Calculated properties

compound; space group; system; functional; computed band gap Eg [eV]; observed
In4Ga3P5As2; R3m; -; PW91; 0.23; -
hexagonal boron nitride (BN); P63/mmc; (0001) plane strained biaxially by -1%; GFN1-xTB (tight binding); 3.44; unstrained BN (hexagonal, P63/mmc): band gap = 5.8 eV (298 K)
Sc2InGaSe6; P-6m2; -; DFT (PBE); 0.00; -
hexagonal BaPtSn; P-6m2; -; WC; 0.00; -